Simulation summary

GGA-PBEsol run on Zn4MnZr (space group F-43m) finished: single-crystal elastic constant C44 = 75.67 GPa, largest local spin magnetic moment μ_spin = 2.121 Bohr magnetons, Voigt-Reuss-Hill Poisson ratio ν_VRH = 0.246, polycrystalline longitudinal sound velocity = 5.338 km s⁻¹, polycrystalline shear wave velocity = 3.099 km s⁻¹, θ_D^el = 422.3 K
PET-OMAD-S (machine-learned potential) run on MoSi (space group P4/nmm) finished: single-crystal elastic constant C44 = 172.5 GPa, Voigt-Reuss-Hill Poisson ratio ν_VRH = 0.243, polycrystalline longitudinal sound velocity = 7.150 km s⁻¹, polycrystalline shear wave velocity = 4.167 km s⁻¹, θ_D^el = 574.3 K
SevenNet-0 (machine-learned potential) run on Ir2RhSc (space group P4/mmm) finished: single-crystal elastic constant C44 = 65.16 GPa, Voigt-Reuss-Hill Poisson ratio ν_VRH = 0.386, polycrystalline longitudinal sound velocity = 4.271 km s⁻¹, polycrystalline shear wave velocity = 1.842 km s⁻¹, θ_D^el = 249.3 K
PET-OMat-S (machine-learned potential) run on Cr7Ir (space group I4/mmm) finished: single-crystal elastic constant C44 = 103.5 GPa, Voigt-Reuss-Hill Poisson ratio ν_VRH = 0.287, polycrystalline longitudinal sound velocity = 5.993 km s⁻¹, polycrystalline shear wave velocity = 3.274 km s⁻¹, θ_D^el = 474.6 K
PET-OMat-S (machine-learned potential) run on ZnCaC2N4 (space group R-3m), 1/1 SL finished: single-crystal elastic constant C44 = 8.93 GPa, Voigt-Reuss-Hill Poisson ratio ν_VRH = 0.407, polycrystalline longitudinal sound velocity = 5.886 km s⁻¹, polycrystalline shear wave velocity = 2.331 km s⁻¹, θ_D^el = 335.6 K
PET-OMat-S (machine-learned potential) run on AgCu (space group P6/mmm) finished: single-crystal elastic constant C44 = 20.16 GPa, Voigt-Reuss-Hill Poisson ratio ν_VRH = 0.356, polycrystalline longitudinal sound velocity = 3.880 km s⁻¹, polycrystalline shear wave velocity = 1.836 km s⁻¹, θ_D^el = 239.0 K
vdW-DF2 run on Li6SbO5I (space group F-43m) finished: single-crystal elastic constant C44 = 35.12 GPa, Voigt-Reuss-Hill Poisson ratio ν_VRH = 0.254, polycrystalline longitudinal sound velocity = 5.118 km s⁻¹, polycrystalline shear wave velocity = 2.939 km s⁻¹, θ_D^el = 406.2 K
GGA-PBEsol run on BiHgBaK (space group F-43m) finished: single-crystal elastic constant C44 = 17.57 GPa, Voigt-Reuss-Hill Poisson ratio ν_VRH = 0.243, polycrystalline longitudinal sound velocity = 2.540 km s⁻¹, polycrystalline shear wave velocity = 1.479 km s⁻¹, θ_D^el = 148.9 K